Relaxed structures from a DFT study of these cases:
- MoF6 adsorbed on a full inhibitor layer of pyridine (bound by pyridine → C5H4N* + ½ H2; 4.6 per nm²) on bare Mo(110)
- the reaction MoF6 → MoF4* + F* + F* at a full inhibitor layer of pyridine (bound by pyridine → C5H4N* + ½ H2; 4.6 per nm²) on bare Mo(110)
- the reaction MoF6 → MoF5* + F* at a full inhibitor layer of pyridine (bound by pyridine → C5H4N* + ½ H2; 4.6 per nm²) on bare Mo(110)
- the reaction [C5H4N]* + MoF6 → F* + [C5H4N]MoF5* at a full inhibitor layer of pyridine (bound by pyridine → C5H4N* + ½ H2; 4.6 per nm²) on bare Mo(110)
- MoF6 adsorbed on a full inhibitor layer of pyridine (bound by pyridine → C5H4N* + ½ H2; 4.6 per nm²), less one molecule per cell, on bare Mo(110)
- the reaction MoF6 → MoF4* + F* + F* at a full inhibitor layer of pyridine (bound by pyridine → C5H4N* + ½ H2; 4.6 per nm²), less one molecule per cell, on bare Mo(110)

They can include metastable forms and reference structures, such as a clean host or a free molecule. Learned potentials proposed many of the starting structures, and made any amorphous part.

A slab (C35F6H28Mo89N7, net moment 1.1 μB), relaxed in r2SCAN+rVV10 with the first 44 atoms held:
165
Lattice="12.9631 0 0 -6.1003 11.8623 0 0 0 27.5" pbc="T T F"
Mo 6.482 0 6
Mo 9.15 0.539 6
Mo 11.819 1.078 6
Mo 1.525 1.618 6
Mo 4.194 2.157 6
Mo 6.863 2.696 6
Mo 9.532 3.235 6
Mo -0.762 3.774 6
Mo 1.906 4.314 6
Mo 4.575 4.853 6
Mo 7.244 5.392 6
Mo -3.05 5.931 6
Mo -0.381 6.47 6
Mo 2.288 7.01 6
Mo 4.957 7.549 6
Mo 7.625 8.088 6
Mo -2.669 8.627 6
Mo 0 9.166 6
Mo 2.669 9.706 6
Mo 5.338 10.245 6
Mo -4.957 10.784 6
Mo -2.288 11.323 6
Mo 0 0 8.223
Mo 2.669 0.539 8.223
Mo 5.338 1.078 8.223
Mo 8.007 1.618 8.223
Mo 10.676 2.157 8.223
Mo 0.381 2.696 8.223
Mo 3.05 3.235 8.223
Mo 5.719 3.774 8.223
Mo 8.388 4.314 8.223
Mo -1.906 4.853 8.223
Mo 0.763 5.392 8.223
Mo 3.431 5.931 8.223
Mo 6.1 6.47 8.223
Mo 8.769 7.01 8.223
Mo -1.525 7.549 8.223
Mo 1.144 8.088 8.223
Mo 3.813 8.627 8.223
Mo 6.482 9.166 8.223
Mo -3.813 9.706 8.223
Mo -1.144 10.245 8.223
Mo 1.525 10.784 8.223
Mo 4.194 11.323 8.223
Mo 6.451 0.008 10.415
Mo 6.876 2.693 10.444
Mo -0.772 3.784 10.406
Mo 4.975 7.539 10.437
Mo 7.621 8.113 10.446
Mo 2.678 9.688 10.446
Mo 5.312 10.259 10.442
Mo -2.282 11.287 10.434
Mo 9.141 0.536 10.481
Mo 11.83 1.083 10.495
Mo 1.552 1.611 10.454
Mo 4.17 2.166 10.461
Mo 9.544 3.248 10.472
Mo 1.878 4.301 10.492
Mo 4.562 4.839 10.462
Mo 7.238 5.386 10.466
Mo 9.886 5.957 10.456
Mo -0.385 6.479 10.488
Mo 2.279 7.018 10.454
Mo -2.654 8.63 10.465
Mo 0.016 9.177 10.487
Mo -4.972 10.771 10.475
Mo 5.371 1.076 12.535
Mo 2.633 0.511 12.577
Mo 8.012 1.638 12.627
Mo 10.676 2.151 12.648
Mo 5.734 3.791 12.641
Mo 8.358 4.297 12.632
Mo -1.833 4.834 12.632
Mo 0.785 5.385 12.649
Mo 3.401 5.877 12.599
Mo 6.056 6.487 12.591
Mo 8.769 7.003 12.566
Mo -1.509 7.555 12.632
Mo 3.814 8.673 12.588
Mo 1.532 10.832 12.646
Mo 4.211 11.334 12.625
Mo 6.855 11.828 12.633
Mo 0.341 2.663 12.699
Mo 1.166 8.016 12.679
Mo 6.464 9.13 12.665
Mo -3.739 9.763 12.714
Mo -1.138 10.225 12.651
Mo 3.158 3.202 12.768
C 6.816 0.596 14.241
C -2.695 6.252 14.194
C 2.825 10.099 14.233
C 1.201 1.426 14.26
C -1.288 3.302 14.276
N -0.233 4.261 14.297
N 5.109 5.391 14.26
N 9.102 5.457 14.308
N -0.002 11.234 14.288
N 2.57 1.785 14.364
C 4.027 4.474 14.373
N 2.413 8.751 14.365
C 7.276 9.347 14.659
N -4.335 9.509 14.769
H 6.427 6.718 15.194
H -1.235 7.373 15.338
H 3.581 11.812 15.311
H 12.495 0.607 15.376
C 0.597 0.817 15.403
C 5.585 6.055 15.373
C -2.163 6.807 15.387
C 3.341 10.756 15.389
C 7.108 1.219 15.492
C 3.293 1.409 15.475
H 4.345 1.674 15.45
H 7.628 2.172 15.464
H 10.302 2.215 15.532
C 11.135 2.913 15.541
C 0.217 4.737 15.515
C 8.561 5.228 15.546
H 0.992 5.491 15.452
H -0.689 9.657 15.464
C -0.273 10.656 15.512
H 7.708 4.558 15.555
H 2.278 7.079 15.594
C 2.597 8.113 15.564
C 3.465 4.362 15.685
H 2.609 3.717 15.811
H 5.471 9.032 15.77
C 6.54 9.169 15.84
C -3.723 9.512 15.961
H -2.653 9.665 15.96
C 1.322 0.553 16.537
C 2.708 0.826 16.56
C 5.03 5.925 16.607
C -2.765 6.618 16.604
C 3.446 10.104 16.591
C 6.743 0.662 16.689
C -1.347 3.394 16.724
C -0.287 4.331 16.708
C 9.063 5.788 16.684
C 3.083 8.746 16.673
C -0.003 11.267 16.697
C 3.924 5.064 16.767
F 0.131 7.774 17.052
C 7.171 9.137 17.077
C -4.415 9.322 17.145
H 0.838 0.128 17.406
H 3.314 0.581 17.423
H 5.432 6.498 17.433
H -2.349 7.064 17.496
H 3.787 10.627 17.477
H 6.963 1.166 17.623
H 0.094 4.767 17.622
H 8.596 5.574 17.637
H 3.128 8.203 17.606
H -0.249 10.761 17.621
H 11.18 3.087 17.667
H 3.425 4.983 17.726
H 6.59 8.986 17.982
H -3.865 9.309 18.078
F 1.727 6.75 18.827
F -1.408 8.931 18.759
Mo 0.194 7.888 18.948
F 1.275 9.448 18.875
F -0.884 6.323 19.028
F 0.232 8.049 20.78

A slab (C35F6H28Mo89N7), relaxed in r2SCAN+rVV10 with the first 44 atoms held:
165
Lattice="12.9631 0 0 -6.1003 11.8623 0 0 0 27.5" pbc="T T F"
Mo 6.482 0 6
Mo 9.15 0.539 6
Mo 11.819 1.078 6
Mo 1.525 1.618 6
Mo 4.194 2.157 6
Mo 6.863 2.696 6
Mo 9.532 3.235 6
Mo -0.762 3.774 6
Mo 1.906 4.314 6
Mo 4.575 4.853 6
Mo 7.244 5.392 6
Mo -3.05 5.931 6
Mo -0.381 6.47 6
Mo 2.288 7.01 6
Mo 4.957 7.549 6
Mo 7.625 8.088 6
Mo -2.669 8.627 6
Mo 0 9.166 6
Mo 2.669 9.706 6
Mo 5.338 10.245 6
Mo -4.957 10.784 6
Mo -2.288 11.323 6
Mo 0 0 8.223
Mo 2.669 0.539 8.223
Mo 5.338 1.078 8.223
Mo 8.007 1.618 8.223
Mo 10.676 2.157 8.223
Mo 0.381 2.696 8.223
Mo 3.05 3.235 8.223
Mo 5.719 3.774 8.223
Mo 8.388 4.314 8.223
Mo -1.906 4.853 8.223
Mo 0.763 5.392 8.223
Mo 3.431 5.931 8.223
Mo 6.1 6.47 8.223
Mo 8.769 7.01 8.223
Mo -1.525 7.549 8.223
Mo 1.144 8.088 8.223
Mo 3.813 8.627 8.223
Mo 6.482 9.166 8.223
Mo -3.813 9.706 8.223
Mo -1.144 10.245 8.223
Mo 1.525 10.784 8.223
Mo 4.194 11.323 8.223
Mo 6.465 0.002 10.427
Mo 1.563 1.617 10.444
Mo 4.184 2.159 10.446
Mo -0.791 3.787 10.399
Mo 4.944 7.545 10.429
Mo -2.675 8.633 10.447
Mo 2.664 9.686 10.437
Mo 5.318 10.257 10.445
Mo -2.273 11.297 10.424
Mo 9.143 0.539 10.455
Mo 11.849 1.097 10.481
Mo 6.882 2.712 10.457
Mo 9.565 3.253 10.452
Mo 1.886 4.296 10.488
Mo 4.565 4.849 10.456
Mo 7.257 5.406 10.456
Mo 9.893 5.961 10.49
Mo -0.396 6.459 10.509
Mo 2.257 7.02 10.464
Mo 7.618 8.096 10.484
Mo -0.003 9.16 10.494
Mo -4.965 10.785 10.467
Mo 5.392 1.083 12.545
Mo 2.651 0.563 12.57
Mo 8.025 1.618 12.59
Mo 10.683 2.153 12.593
Mo 5.758 3.757 12.596
Mo 8.391 4.292 12.627
Mo 0.744 5.274 12.571
Mo 3.44 5.904 12.587
Mo 8.707 6.999 12.648
Mo 3.815 8.693 12.569
Mo 6.446 9.199 12.648
Mo -3.775 9.81 12.636
Mo -1.158 10.302 12.593
Mo 1.544 10.8 12.639
Mo 4.194 11.337 12.587
Mo 0.437 2.61 12.708
Mo 6 6.53 12.666
Mo -1.572 7.587 12.697
Mo 1.126 8.156 12.743
Mo 6.877 11.805 12.651
Mo 3.24 3.246 12.825
Mo -1.935 4.927 12.781
F 1.76 6.44 14.016
C 6.922 0.53 14.225
C -1.185 3.161 14.176
N -0.304 4.257 14.22
C 3.092 10.239 14.233
C 1.332 1.524 14.343
N 6.945 4.61 14.288
C 7.464 5.93 14.288
N -0.063 11.273 14.267
N 2.726 1.777 14.377
N 2.328 9.055 14.398
C 3.778 4.596 14.55
N 4.463 5.823 14.487
F -2.913 7.599 14.469
F -0.352 7.791 14.46
C 7.218 9.787 14.589
F 10.077 5.071 14.747
N -4.387 9.853 14.722
H 4.13 11.808 15.271
H 4.547 1.573 15.368
H 10.508 1.852 15.351
C 11.146 2.728 15.405
H 6.141 3.039 15.367
H 5.078 7.581 15.362
H -0.9 9.77 15.435
C 3.55 10.9 15.404
C 0.755 1.014 15.545
C 7.35 1.052 15.48
C 3.481 1.399 15.465
H 8.065 1.87 15.467
C 6.621 4 15.467
C -0.071 4.939 15.472
C -0.388 10.722 15.487
H -0.315 0.862 15.576
H 0.938 5.31 15.585
Mo -1.604 6.387 15.634
C 7.705 6.504 15.556
C 4.562 6.649 15.552
H 8.118 7.496 15.599
C 2.084 8.608 15.675
H 5.382 9.622 15.676
C 3.154 4.334 15.801
H 1.471 7.727 15.761
C 6.455 9.661 15.761
H 2.501 3.483 15.899
C -3.801 9.763 15.92
H -2.723 9.813 15.936
C 2.914 0.937 16.611
C -1.693 3.414 16.565
C -0.855 4.579 16.625
C 6.896 0.564 16.675
C 1.507 0.784 16.667
C 6.849 4.575 16.684
C 7.42 5.854 16.73
C 3.287 10.432 16.662
C -0.032 11.28 16.674
C 4.071 6.32 16.789
C 2.526 9.257 16.791
C 3.329 5.142 16.902
F -0.591 7.436 16.872
F -2.919 6.342 17.04
C 7.054 9.539 17.005
C -4.522 9.586 17.09
H 3.543 0.694 17.457
H 10.738 3.098 17.455
H 3.651 10.964 17.534
H 1.032 0.458 17.583
H 7.222 1.01 17.608
H 6.555 4.046 17.582
H -0.495 4.904 17.597
H 4.226 6.99 17.624
H -0.332 10.792 17.593
H 7.627 6.34 17.674
H 2.858 4.874 17.842
H 2.255 8.855 17.759
H 6.446 9.402 17.894
H -3.995 9.478 18.029

A slab (C35F6H28Mo89N7, net moment 1.3 μB), relaxed in r2SCAN+rVV10 with the first 44 atoms held:
165
Lattice="12.9631 0 0 -6.1003 11.8623 0 0 0 27.5" pbc="T T F"
Mo 6.482 0 6
Mo 9.15 0.539 6
Mo 11.819 1.078 6
Mo 1.525 1.618 6
Mo 4.194 2.157 6
Mo 6.863 2.696 6
Mo 9.532 3.235 6
Mo -0.762 3.774 6
Mo 1.906 4.314 6
Mo 4.575 4.853 6
Mo 7.244 5.392 6
Mo -3.05 5.931 6
Mo -0.381 6.47 6
Mo 2.288 7.01 6
Mo 4.957 7.549 6
Mo 7.625 8.088 6
Mo -2.669 8.627 6
Mo 0 9.166 6
Mo 2.669 9.706 6
Mo 5.338 10.245 6
Mo -4.957 10.784 6
Mo -2.288 11.323 6
Mo 0 0 8.223
Mo 2.669 0.539 8.223
Mo 5.338 1.078 8.223
Mo 8.007 1.618 8.223
Mo 10.676 2.157 8.223
Mo 0.381 2.696 8.223
Mo 3.05 3.235 8.223
Mo 5.719 3.774 8.223
Mo 8.388 4.314 8.223
Mo -1.906 4.853 8.223
Mo 0.763 5.392 8.223
Mo 3.431 5.931 8.223
Mo 6.1 6.47 8.223
Mo 8.769 7.01 8.223
Mo -1.525 7.549 8.223
Mo 1.144 8.088 8.223
Mo 3.813 8.627 8.223
Mo 6.482 9.166 8.223
Mo -3.813 9.706 8.223
Mo -1.144 10.245 8.223
Mo 1.525 10.784 8.223
Mo 4.194 11.323 8.223
Mo 6.466 0.004 10.428
Mo 1.564 1.616 10.446
Mo 4.185 2.159 10.445
Mo -0.785 3.784 10.394
Mo 4.943 7.545 10.428
Mo -2.674 8.632 10.444
Mo 2.662 9.685 10.438
Mo 5.317 10.256 10.447
Mo -2.273 11.298 10.423
Mo 9.144 0.539 10.456
Mo 11.848 1.095 10.481
Mo 6.886 2.714 10.461
Mo 9.564 3.254 10.455
Mo 1.887 4.295 10.489
Mo 4.566 4.848 10.455
Mo 7.257 5.407 10.457
Mo 9.891 5.96 10.49
Mo -0.394 6.46 10.507
Mo 2.257 7.019 10.465
Mo 7.618 8.096 10.484
Mo -0.004 9.16 10.494
Mo -4.965 10.785 10.468
Mo 5.393 1.084 12.545
Mo 2.65 0.565 12.57
Mo 8.026 1.618 12.595
Mo 10.687 2.145 12.597
Mo 5.761 3.759 12.594
Mo 8.408 4.286 12.648
Mo 0.744 5.275 12.573
Mo 3.445 5.902 12.588
Mo 8.702 7.01 12.64
Mo 3.81 8.692 12.569
Mo 6.441 9.203 12.646
Mo -3.775 9.815 12.634
Mo -1.161 10.304 12.591
Mo 1.54 10.8 12.64
Mo 4.191 11.334 12.588
Mo 0.433 2.615 12.712
Mo -1.918 4.894 12.746
Mo 6.003 6.535 12.66
Mo -1.586 7.588 12.694
Mo 1.107 8.156 12.748
Mo 6.878 11.803 12.657
Mo 3.242 3.249 12.829
F 1.764 6.442 14.009
C 6.917 0.531 14.228
C -1.176 3.162 14.182
N -0.296 4.258 14.227
C 3.083 10.234 14.234
C 1.334 1.525 14.343
N 6.938 4.624 14.287
C 7.447 5.948 14.284
N -0.067 11.273 14.263
N 2.727 1.779 14.377
F -2.93 7.615 14.445
F -0.362 7.759 14.441
N 2.31 9.056 14.398
N 4.44 5.823 14.497
C 3.763 4.595 14.562
C 7.209 9.811 14.585
F 10.023 5.037 14.668
N -4.395 9.867 14.716
H 10.495 1.867 15.348
H 4.121 11.803 15.275
H 4.548 1.574 15.367
C 11.15 2.731 15.407
H 6.143 3.05 15.368
H 5.048 7.589 15.363
H -0.897 9.755 15.424
C 3.539 10.895 15.406
C 0.756 1.017 15.545
C 7.335 1.051 15.487
C 3.483 1.4 15.464
H 8.05 1.87 15.481
C 6.614 4.016 15.467
C -0.062 4.937 15.481
C 7.684 6.527 15.549
C -0.395 10.713 15.479
H -0.314 0.87 15.578
H 0.939 5.326 15.585
C 4.539 6.653 15.558
H 8.099 7.518 15.588
Mo -1.632 6.338 15.656
C 2.056 8.612 15.675
H 5.375 9.645 15.674
C 3.146 4.33 15.815
H 1.429 7.741 15.761
C 6.447 9.68 15.758
H 2.496 3.476 15.917
C -3.806 9.765 15.912
H -2.728 9.801 15.925
C 2.916 0.936 16.61
C -1.671 3.406 16.573
C -0.82 4.556 16.647
C 6.875 0.558 16.678
C 1.509 0.786 16.666
C 6.831 4.599 16.682
C 7.396 5.88 16.724
C 3.27 10.429 16.664
C -0.048 11.27 16.67
C 4.052 6.325 16.797
C 2.501 9.258 16.792
C 3.321 5.141 16.915
F -0.654 7.472 16.878
F -2.96 6.225 17.039
C 7.048 9.546 17
C -4.527 9.584 17.081
H 3.546 0.692 17.455
H 10.757 3.086 17.461
H 3.633 10.96 17.536
H 1.033 0.461 17.583
H 7.193 1.003 17.614
H 6.538 4.071 17.581
H -0.442 4.865 17.617
H 4.206 6.997 17.63
H -0.348 10.775 17.585
H 7.598 6.369 17.668
H 2.222 8.861 17.759
H 2.854 4.872 17.857
H 6.442 9.405 17.889
H -3.998 9.466 18.018

A slab (C35F6H28Mo89N7), relaxed in r2SCAN+rVV10 with the first 44 atoms held:
165
Lattice="12.9631 0 0 -6.1003 11.8623 0 0 0 27.5" pbc="T T F"
Mo 6.482 0 6
Mo 9.15 0.539 6
Mo 11.819 1.078 6
Mo 1.525 1.618 6
Mo 4.194 2.157 6
Mo 6.863 2.696 6
Mo 9.532 3.235 6
Mo -0.762 3.774 6
Mo 1.906 4.314 6
Mo 4.575 4.853 6
Mo 7.244 5.392 6
Mo -3.05 5.931 6
Mo -0.381 6.47 6
Mo 2.288 7.01 6
Mo 4.957 7.549 6
Mo 7.625 8.088 6
Mo -2.669 8.627 6
Mo 0 9.166 6
Mo 2.669 9.706 6
Mo 5.338 10.245 6
Mo -4.957 10.784 6
Mo -2.288 11.323 6
Mo 0 0 8.223
Mo 2.669 0.539 8.223
Mo 5.338 1.078 8.223
Mo 8.007 1.618 8.223
Mo 10.676 2.157 8.223
Mo 0.381 2.696 8.223
Mo 3.05 3.235 8.223
Mo 5.719 3.774 8.223
Mo 8.388 4.314 8.223
Mo -1.906 4.853 8.223
Mo 0.763 5.392 8.223
Mo 3.431 5.931 8.223
Mo 6.1 6.47 8.223
Mo 8.769 7.01 8.223
Mo -1.525 7.549 8.223
Mo 1.144 8.088 8.223
Mo 3.813 8.627 8.223
Mo 6.482 9.166 8.223
Mo -3.813 9.706 8.223
Mo -1.144 10.245 8.223
Mo 1.525 10.784 8.223
Mo 4.194 11.323 8.223
Mo 6.463 0.01 10.418
Mo 1.556 1.615 10.429
Mo 4.172 2.17 10.447
Mo 6.871 2.692 10.429
Mo -0.766 3.799 10.412
Mo 9.884 5.96 10.442
Mo 5.324 10.235 10.441
Mo -4.972 10.781 10.446
Mo -2.268 11.283 10.433
Mo 9.13 0.528 10.473
Mo 11.834 1.085 10.469
Mo 9.539 3.242 10.453
Mo 1.9 4.308 10.503
Mo 4.56 4.84 10.473
Mo 7.231 5.381 10.458
Mo -0.393 6.473 10.489
Mo 2.283 7.018 10.507
Mo 4.944 7.533 10.475
Mo 7.604 8.105 10.45
Mo -2.684 8.632 10.461
Mo 0.024 9.167 10.509
Mo 2.687 9.711 10.46
Mo 2.631 0.55 12.547
Mo 5.375 1.073 12.537
Mo 7.996 1.637 12.584
Mo 10.685 2.142 12.625
Mo 5.722 3.765 12.629
Mo 8.363 4.297 12.608
Mo -1.983 4.792 12.618
Mo 6.043 6.44 12.598
Mo 8.737 6.996 12.578
Mo -1.606 7.5 12.646
Mo 1.084 8.123 12.624
Mo 6.532 9.154 12.623
Mo -1.136 10.276 12.588
Mo 4.289 11.385 12.619
Mo 6.874 11.827 12.602
Mo 0.354 2.677 12.652
Mo 3.148 3.228 12.75
Mo 0.734 5.294 12.672
Mo 3.826 8.686 12.658
Mo -3.76 9.757 12.7
Mo 3.316 5.95 12.787
Mo 1.635 10.772 12.754
F 0.078 6.855 13.997
C 6.847 0.634 14.215
C 1.169 1.402 14.189
N -0.109 11.359 14.23
N 2.524 1.79 14.343
C -1.277 3.28 14.255
N -0.187 4.186 14.328
N 5.29 5.199 14.307
N 9.299 5.369 14.312
C -2.704 6.416 14.264
C 3.12 10.394 14.342
C 4.121 4.389 14.376
C 7.926 9.098 14.43
F 0.994 8.835 14.759
N 3.472 9.054 14.775
N -3.9 9.727 14.834
H 9.399 0.561 14.946
F 2.609 6.623 14.904
H 6.286 7.898 15.038
C 3.702 11.435 15.093
H 12.46 0.438 15.173
C 0.542 0.714 15.271
H 6.908 6.013 15.314
C 7.174 8.407 15.379
H -1.06 9.912 15.359
C -0.534 10.854 15.438
C 7.086 1.26 15.48
C 3.198 1.423 15.486
H 4.246 1.696 15.51
H 10.307 2.149 15.464
H 7.696 2.156 15.479
C 11.178 2.793 15.494
H 8.18 4.081 15.487
C 8.912 4.878 15.532
H 1.089 5.295 15.548
C 5.977 5.49 15.463
C -2.187 6.874 15.509
H -1.41 7.628 15.511
C 0.316 4.542 15.557
C 3.615 4.168 15.699
H 2.647 3.704 15.792
C 4.231 8.828 15.945
H 4.767 7.885 15.974
C -3.525 9.706 16.116
Mo 2.215 8.137 16.169
C 4.476 11.204 16.274
C 1.209 0.474 16.443
H -2.616 10.225 16.367
C 2.57 0.837 16.547
C -0.271 11.443 16.631
C 6.591 0.772 16.655
C -1.226 3.117 16.697
C -0.151 4.027 16.728
C 5.526 5.18 16.707
C 9.398 5.342 16.719
C -2.587 6.351 16.709
C 7.519 8.428 16.722
C 4.725 9.942 16.696
C 4.275 4.542 16.83
H 10.915 0.194 16.853
F 0.628 7.254 16.865
C -4.284 9.091 17.099
F 1.827 9.646 17.188
H -5.398 11.849 17.268
H 3.141 0.629 17.442
F 3.052 7.083 17.523
H 6.893 7.926 17.452
H -0.605 10.968 17.544
H 6.797 1.274 17.593
H 11.329 2.714 17.618
H 9.047 4.896 17.642
H 6.117 5.458 17.571
H -2.138 6.71 17.627
H 5.27 9.748 17.611
H 0.287 4.374 17.655
H 3.835 4.369 17.804
H -3.948 9.121 18.128

A slab (C35F6H28Mo89N7, net moment 1 μB), relaxed in r2SCAN+rVV10 with the first 44 atoms held:
165
Lattice="12.9631 0 0 -6.1003 11.8623 0 0 0 27.5" pbc="T T F"
Mo 6.482 0 6
Mo 9.15 0.539 6
Mo 11.819 1.078 6
Mo 1.525 1.618 6
Mo 4.194 2.157 6
Mo 6.863 2.696 6
Mo 9.532 3.235 6
Mo -0.762 3.774 6
Mo 1.906 4.314 6
Mo 4.575 4.853 6
Mo 7.244 5.392 6
Mo -3.05 5.931 6
Mo -0.381 6.47 6
Mo 2.288 7.01 6
Mo 4.957 7.549 6
Mo 7.625 8.088 6
Mo -2.669 8.627 6
Mo 0 9.166 6
Mo 2.669 9.706 6
Mo 5.338 10.245 6
Mo -4.957 10.784 6
Mo -2.288 11.323 6
Mo 0 0 8.223
Mo 2.669 0.539 8.223
Mo 5.338 1.078 8.223
Mo 8.007 1.618 8.223
Mo 10.676 2.157 8.223
Mo 0.381 2.696 8.223
Mo 3.05 3.235 8.223
Mo 5.719 3.774 8.223
Mo 8.388 4.314 8.223
Mo -1.906 4.853 8.223
Mo 0.763 5.392 8.223
Mo 3.431 5.931 8.223
Mo 6.1 6.47 8.223
Mo 8.769 7.01 8.223
Mo -1.525 7.549 8.223
Mo 1.144 8.088 8.223
Mo 3.813 8.627 8.223
Mo 6.482 9.166 8.223
Mo -3.813 9.706 8.223
Mo -1.144 10.245 8.223
Mo 1.525 10.784 8.223
Mo 4.194 11.323 8.223
Mo 6.463 0.01 10.419
Mo 1.557 1.615 10.428
Mo 4.173 2.171 10.447
Mo 6.872 2.689 10.428
Mo -0.768 3.8 10.411
Mo 9.883 5.959 10.442
Mo 7.603 8.104 10.449
Mo 5.325 10.236 10.44
Mo -4.972 10.781 10.447
Mo -2.268 11.282 10.432
Mo 9.131 0.526 10.474
Mo 11.835 1.086 10.469
Mo 9.538 3.241 10.453
Mo 1.901 4.31 10.506
Mo 4.565 4.835 10.466
Mo 7.23 5.381 10.457
Mo -0.393 6.472 10.487
Mo 2.285 7.018 10.509
Mo 4.944 7.533 10.477
Mo -2.685 8.631 10.461
Mo 0.025 9.167 10.511
Mo 2.69 9.71 10.463
Mo 2.631 0.554 12.547
Mo 5.375 1.071 12.535
Mo 7.993 1.635 12.586
Mo 10.684 2.14 12.626
Mo 5.719 3.764 12.627
Mo 8.362 4.296 12.608
Mo -1.985 4.794 12.616
Mo 6.04 6.44 12.597
Mo 8.736 6.996 12.58
Mo -1.61 7.498 12.645
Mo 1.084 8.124 12.618
Mo 6.532 9.156 12.623
Mo -1.137 10.277 12.586
Mo 4.287 11.386 12.615
Mo 6.875 11.83 12.604
Mo 0.351 2.677 12.654
Mo 0.727 5.291 12.668
Mo 3.841 8.686 12.662
Mo -3.76 9.755 12.697
Mo 3.148 3.23 12.75
Mo 3.316 5.954 12.797
Mo 1.644 10.773 12.761
F 0.07 6.853 13.986
C 6.844 0.637 14.221
C 1.17 1.406 14.191
N -0.105 11.357 14.23
N 2.526 1.795 14.342
C -1.279 3.28 14.256
N -0.191 4.187 14.326
N 5.295 5.202 14.303
N 9.292 5.368 14.313
C -2.707 6.411 14.265
C 4.13 4.388 14.374
C 7.922 9.101 14.431
C 3.133 10.41 14.361
F 1.012 8.832 14.721
F 2.587 6.602 14.834
N 3.49 9.076 14.777
N -3.898 9.721 14.831
H 9.401 0.582 14.943
H 6.269 7.923 15.049
C 3.695 11.455 15.113
H 12.463 0.443 15.179
C 0.546 0.717 15.273
H 6.906 6.032 15.31
C 7.164 8.423 15.385
H -1.039 9.892 15.35
C -0.523 10.839 15.434
C 7.084 1.253 15.49
C 3.205 1.421 15.479
H 4.254 1.693 15.5
H 7.69 2.152 15.495
H 10.305 2.157 15.474
C 11.177 2.799 15.499
H 8.172 4.082 15.488
C 8.904 4.878 15.533
H 1.087 5.303 15.538
C 5.978 5.504 15.46
C -2.186 6.866 15.509
H -1.403 7.614 15.514
C 0.316 4.549 15.552
C 3.622 4.169 15.696
H 2.655 3.704 15.789
H 4.759 7.915 16.018
C 4.224 8.857 15.972
C -3.518 9.698 16.11
Mo 2.208 8.13 16.166
C 4.469 11.235 16.295
C 1.219 0.47 16.441
H -2.603 10.209 16.358
C 2.582 0.829 16.539
C -0.257 11.417 16.632
C 6.599 0.749 16.663
C -1.224 3.129 16.699
C -0.148 4.037 16.725
C 5.525 5.197 16.704
C 9.394 5.339 16.719
C -2.587 6.344 16.709
C 7.516 8.441 16.726
C 4.715 9.972 16.717
C 4.279 4.549 16.826
H 10.908 0.226 16.872
F 0.581 7.286 16.868
C -4.279 9.092 17.098
F 1.82 9.643 17.2
H -5.385 11.843 17.266
H 3.157 0.615 17.431
F 3.025 7.016 17.475
H 6.887 7.948 17.459
H -0.578 10.929 17.542
H 6.81 1.241 17.605
H 11.332 2.73 17.622
H 0.292 4.388 17.65
H 9.043 4.893 17.642
H 6.111 5.483 17.568
H -2.133 6.701 17.625
H 5.264 9.778 17.631
H 3.836 4.382 17.8
H -3.938 9.12 18.125
